r2SCAN gives Zn3AlAsS3 in R3m a density of 4.00 g/cc, an energy relative to the most stable decomposition products of 13 meV per atom and a crystal binding energy relative to isolated atoms of 3.35 eV atom⁻¹.